First-principles data

formula	symmetry	case	functional	surface formation energy with respect to the bulk and H₂ molecules [J/m2]
ordered Sn₀.₂₅Ge₀.₇₅(1 1 0)	Pmm2	3.5 Å thick hydrogen-passivated film	PET-MAD-S 1.6 (machine-learned potential)	0.539
ordered Si₀.₅Sn₀.₅(0 0 1)	I2₁3	7.1 Å thick hydrogen-passivated film	PET-OMat-S (machine-learned potential)	0.028
hexagonal diamond Si(101̄1)	-	7.3 Å thick hydrogen-passivated film	DFT-r2SCAN	0.316
Ge5Si	P-62m	(10-11) surface, 8.8 Å film, hydrogen-capped	SevenNet-l3i5 (machine-learned potential)	0.524